Calculated properties

DFT (r2SCAN) predicts that montebrasite (AlHLiO5P) (T/K = 600) has a phonon frequency below which 50% of the heat is carried for a grain size of 100 nm of 117 cm-1 and a phonon frequency below which 90% of the heat is carried for a grain size of 100 nm of 344 cm-1.
DFT (r2SCAN) predicts that AuO4P (space group C2/c) (T/K = 600) has a phonon frequency below which 50% of the heat is carried for a grain size of 100 nm of 62 cm-1 and a phonon frequency below which 90% of the heat is carried for a grain size of 100 nm of 186 cm-1.
DFT (r2SCAN) gives MgO6Ru2 (space group P321) (T/K = 300) a phonon frequency below which 50% of the heat is carried for a grain size of 100 nm of 111 cm-1 and a phonon frequency below which 90% of the heat is carried for a grain size of 100 nm of 234 cm-1.
DFT (r2SCAN) gives Ag2MgF8 (space group P21/c) (at 600 K) a phonon frequency below which 50% of the heat is carried for a grain size of 100 nm of 48 cm-1 and a phonon frequency below which 90% of the heat is carried for a grain size of 100 nm of 209 cm-1.
r2SCAN+U gives Cr2NiO4 (space group Ima2) (T/K = 600) a phonon frequency below which 50% of the heat is carried for a grain size of 100 nm of 119 cm-1 and a phonon frequency below which 90% of the heat is carried for a grain size of 100 nm of 315 cm-1.
r2SCAN+rVV10 gives GaSiSe (space group R-3m) (at 600 K) a phonon frequency below which 50% of the heat is carried for a grain size of 100 nm of 73 cm-1 and a phonon frequency below which 90% of the heat is carried for a grain size of 100 nm of 170 cm-1.
r2SCAN+rVV10 predicts that CuIn2MnTe4 (space group I-42m) (T/K = 300) has a phonon frequency below which 50% of the heat is carried for a grain size of 100 nm of 32 cm-1 and a phonon frequency below which 90% of the heat is carried for a grain size of 100 nm of 81 cm-1.
DFT (r2SCAN) gives AgMnCrS4 (space group Imma) (at 600 K) a phonon frequency below which 50% of the heat is carried for a grain size of 100 nm of 56 cm-1 and a phonon frequency below which 90% of the heat is carried for a grain size of 100 nm of 184 cm-1.
DFT (r2SCAN) predicts that SrSiO3 (space group P-1) (at 600 K) has a phonon frequency below which 50% of the heat is carried for a grain size of 100 nm of 50 cm-1 and a phonon frequency below which 90% of the heat is carried for a grain size of 100 nm of 261 cm-1.
DFT (r2SCAN) gives CSY2 (space group R-3m) (T/K = 300) a phonon frequency below which 50% of the heat is carried for a grain size of 100 nm of 122 cm-1 and a phonon frequency below which 90% of the heat is carried for a grain size of 100 nm of 239 cm-1.
DFT (r2SCAN) predicts that Ba3Sc2O5Se (space group P4/mmm) (at 600 K) has a phonon frequency below which 50% of the heat is carried for a grain size of 100 nm of 98 cm-1 and a phonon frequency below which 90% of the heat is carried for a grain size of 100 nm of 370 cm-1.
DFT (r2SCAN) gives ordered Cd0.5Zn0.5S (space group Pna2_1) (T/K = 300) a phonon frequency below which 50% of the heat is carried for a grain size of 100 nm of 49 cm-1 and a phonon frequency below which 90% of the heat is carried for a grain size of 100 nm of 123 cm-1.
r2SCAN+U gives AlCrGeO6 (space group P4_2nm) (T/K = 300) a phonon frequency below which 50% of the heat is carried for a grain size of 100 nm of 135 cm-1 and a phonon frequency below which 90% of the heat is carried for a grain size of 100 nm of 340 cm-1.
DFT (r2SCAN) gives H2HfTe (space group R3m) (T/K = 300) a phonon frequency below which 50% of the heat is carried for a grain size of 100 nm of 85 cm-1 and a phonon frequency below which 90% of the heat is carried for a grain size of 100 nm of 143 cm-1.
r2SCAN+U gives FeGaO5Sr2 (space group Cmc2_1) (T/K = 300) a phonon frequency below which 50% of the heat is carried for a grain size of 100 nm of 71 cm-1 and a phonon frequency below which 90% of the heat is carried for a grain size of 100 nm of 228 cm-1.
DFT (r2SCAN) predicts that AlMnS7Sm3 (space group P6_3) (T/K = 600) has a phonon frequency below which 50% of the heat is carried for a grain size of 100 nm of 39 cm-1 and a phonon frequency below which 90% of the heat is carried for a grain size of 100 nm of 97 cm-1.
DFT (r2SCAN) gives beta-Ca3N2 (T/K = 600) a phonon frequency below which 50% of the heat is carried for a grain size of 100 nm of 96 cm-1 and a phonon frequency below which 90% of the heat is carried for a grain size of 100 nm of 261 cm-1.
r2SCAN+U gives CaMnTeO6 (space group P312) (at 300 K) a phonon frequency below which 50% of the heat is carried for a grain size of 100 nm of 106 cm-1 and a phonon frequency below which 90% of the heat is carried for a grain size of 100 nm of 254 cm-1.
r2SCAN+rVV10 gives KNdGeS4 (space group P21) (at 600 K) a phonon frequency below which 50% of the heat is carried for a grain size of 100 nm of 34 cm-1 and a phonon frequency below which 90% of the heat is carried for a grain size of 100 nm of 160 cm-1.
r2SCAN+U predicts that CrO5SrV (space group C2/c) (T/K = 300) has a phonon frequency below which 50% of the heat is carried for a grain size of 100 nm of 88 cm-1 and a phonon frequency below which 90% of the heat is carried for a grain size of 100 nm of 325 cm-1.
r2SCAN+rVV10 predicts that Hf2S6Te (space group C2/m) (T/K = 300) has a phonon frequency below which 50% of the heat is carried for a grain size of 100 nm of 48 cm-1 and a phonon frequency below which 90% of the heat is carried for a grain size of 100 nm of 125 cm-1.
r2SCAN+rVV10 predicts that N2Se2Sr5 (space group C2/m) (T/K = 300) has a phonon frequency below which 50% of the heat is carried for a grain size of 100 nm of 57 cm-1 and a phonon frequency below which 90% of the heat is carried for a grain size of 100 nm of 173 cm-1.
DFT (r2SCAN) predicts that MgMnS8Sc4 (space group R3m) (T/K = 300) has a phonon frequency below which 50% of the heat is carried for a grain size of 100 nm of 61 cm-1 and a phonon frequency below which 90% of the heat is carried for a grain size of 100 nm of 163 cm-1.
r2SCAN+U predicts that AlCo5O8 (space group R-3m) (T/K = 300) has a phonon frequency below which 50% of the heat is carried for a grain size of 100 nm of 138 cm-1 and a phonon frequency below which 90% of the heat is carried for a grain size of 100 nm of 319 cm-1.